| Compound | Space group | Method | Formation energy from the elements [eV atom⁻¹] |
|---|---|---|---|
| Al₂Ti | Cmmm, no. 65 | PBEsol | -0.4 |
| Ti3MoSi4 | Pm | PBEsol | -0.7 |